Simulation summary

- CNH2 on Si-terminated hexagonal MoSi2(10-11): rev-vdW-DF2 shortest C–Si bond length between adsorbate and surface 1.90 Å, shortest C–Mo bond length between adsorbate and surface 2.10 Å, d_C–N of the adsorbed species 1.32 Å, d_N–H of the adsorbed species 1.02 Å
- the reaction CH4* → CH3* + H* on Ru(0001): r2SCAN+rVV10//rev-vdW-DF2 (remark: the same calculation in rev-vdW-DF2 missed its lab check) reaction barrier measured from the adsorbed reactant 0.61 eV, saddle-point energy with respect to the gaseous reactant 0.43 eV